Calculations on Ca2MgN2 [C2/m, no. 12] with r2SCAN yield a mean distance between the magnesium site and the 3 closest atoms of 2.067 angstrom.